{"compound": "SrHg₃Ti₄O₁₂", "space_group": "#204", "method": "r²SCAN with the gap of HSE06, with independent particles", "film's extinction coefficient k at 532 nm": 0.00, "film's refractive index n at 532 nm": 2.71}
{"compound": "Tl2Ta4O11", "space_group": "C2/c", "method": "r²SCAN with the gap of HSE06, with independent particles", "film's extinction coefficient k at 532 nm": 0.00, "film's refractive index n at 532 nm": 2.50}
{"compound": "Li2SrTiS4", "space_group": "I-42m", "method": "r²SCAN with the gap of HSE06, with independent particles", "film's extinction coefficient k at 532 nm": 0.00, "film's refractive index n at 532 nm": 2.45}
{"compound": "germanium disulfide", "space_group": "#122", "method": "r²SCAN with the gap of HSE06, with independent particles", "film's extinction coefficient k at 532 nm": 0.00, "film's refractive index n at 532 nm": 2.46}
{"compound": "24R-silicon carbide", "method": "r²SCAN with the gap of HSE06, with independent particles", "film's extinction coefficient k at 532 nm": 0.00, "film's refractive index n at 532 nm": 2.58}
{"compound": "TiSnWO6", "space_group": "P21/c", "method": "r²SCAN with the gap of HSE06, with independent particles", "film's extinction coefficient k at 532 nm": 0.26, "film's refractive index n at 532 nm": 3.03}
{"compound": "Pb₄HfTi₃O₁₂", "space_group": "#107", "method": "r²SCAN with the gap of HSE06, with independent particles", "film's extinction coefficient k at 532 nm": 0.00, "film's refractive index n at 532 nm": 2.40}
{"compound": "SrLaTiN3", "space_group": "C2/c", "method": "r²SCAN with the gap of HSE06, with independent particles", "film's extinction coefficient k at 532 nm": 0.00, "film's refractive index n at 532 nm": 2.73}
{"compound": "HfNbO₃N", "space_group": "#4", "method": "r²SCAN with the gap of HSE06, with independent particles", "film's extinction coefficient k at 532 nm": 0.00, "film's refractive index n at 532 nm": 2.57}
{"compound": "LiBaAlTe₃", "space_group": "#63", "method": "r²SCAN with the gap of HSE06, with independent particles", "film's extinction coefficient k at 532 nm": 0.10, "film's refractive index n at 532 nm": 2.83}
{"compound": "HfGe2N4", "space_group": "P4122", "method": "r²SCAN with the gap of HSE06, with independent particles", "film's extinction coefficient k at 532 nm": 0.04, "film's refractive index n at 532 nm": 2.74}
{"compound": "lanthanum nitride", "space_group": "#216", "method": "r²SCAN with the gap of HSE06, with independent particles", "film's extinction coefficient k at 532 nm": 0.00, "film's refractive index n at 532 nm": 2.91}
{"compound": "SrYTiN₃", "space_group": "#15", "method": "r²SCAN with the gap of HSE06, with independent particles", "film's extinction coefficient k at 532 nm": 0.00, "film's refractive index n at 532 nm": 2.69}
{"compound": "TiWO5", "space_group": "P21/c", "method": "r²SCAN with the gap of HSE06, with independent particles", "film's extinction coefficient k at 532 nm": 0.00, "film's refractive index n at 532 nm": 2.49}
{"compound": "ZrTiNb₂O₆N₂", "space_group": "#2", "method": "r²SCAN with the gap of HSE06, with independent particles", "film's extinction coefficient k at 532 nm": 0.00, "film's refractive index n at 532 nm": 2.57}
{"compound": "Pb₂HfGeO₆", "space_group": "#160", "method": "r²SCAN with the gap of HSE06, with independent particles", "film's extinction coefficient k at 532 nm": 0.00, "film's refractive index n at 532 nm": 2.44}